DFT results

With r2SCAN, we obtain for CaBi(BF4)F6 [P2_1/c] a single-crystal elastic constant C46 of -0.8 GPa.
With r2SCAN+U+rVV10, we obtain for Cu2FeBr4 [I-42m] a formation energy from the elements of -0.47 eV per atom.
With r2SCAN, we obtain for CaHf4N5 [R-3m] a Drude plasma energy ħΩ_p of 5.74 eV, a Fermi velocity v_F (rms) of 8.05 ×10⁵ m/s, a ρ·λ of 12.8 ×10⁻¹⁶ Ω m², a minimum plasma frequency of 3.20 eV, a maximum plasma frequency of 6.66 eV and a product of bulk resistivity and mean free path (ρ_0λ) along the optimal axis of 9.68 ×10⁻¹⁶ Ω m².
Calculations on Hf4MnIr2 [R-3m] with r2SCAN yield a single-crystal elastic constant C11 of 271 GPa, a single-crystal elastic constant C12 of 124 GPa, a single-crystal elastic constant C13 of 139 GPa, a single-crystal elastic constant C33 of 244 GPa, a single-crystal elastic constant C44 of 89.7 GPa and a single-crystal elastic constant C14 of 27.0 GPa.
With r2SCAN, we obtain for Sr2ZnIn [Fm-3m] a minimum Sr–In interatomic distance of 3.45 angstrom and a minimum Sr–Zn interatomic distance of 3.45 angstrom.
Calculations on Y2Co2Al [C2/c] with r2SCAN yield an average QTAIM atomic volume of Y of 16.2 Å^3, an average QTAIM atomic volume of Co of 22.3 Å^3 and an average QTAIM atomic volume of Al of 16.9 Å^3.
With r2SCAN, we obtain for Mg2Zn [P6222] an optical reflectivity R at 450 nm of 84 %, an optical reflectivity R at 550 nm of 85 %, an optical reflectivity R at 633 nm of 85 % and an optical reflectivity R at 650 nm of 85 %.
With r2SCAN+rVV10, we obtain for C15H9NO3 [P21] a ΔE(VB1–VB2) of 0.00 eV.
With r2SCAN, we obtain for IrPdZnIn [Pmmm] a computed band gap with SOC of 0.00 eV.
With HSE06, we obtain for Rb2Li4BiSb [Pmm2] a computed band gap E_g of 1.07 eV.
With r2SCAN, we obtain for La3N2Se [P-3m1] a Drude plasma energy ħΩ_p of 3.12 eV, a Fermi velocity v_F (rms) of 5.90 ×10⁵ m/s, a ρ·λ of 30.0 ×10⁻¹⁶ Ω m², a minimum plasma frequency of 0.95 eV, a maximum plasma frequency of 3.76 eV and a product of bulk resistivity and mean free path (ρ_0λ) along the optimal axis of 20.7 ×10⁻¹⁶ Ω m².
Calculations on Sr4Rh3O10 [I4/mmm] with r2SCAN yield a V/N of 12.8 Å3/atom.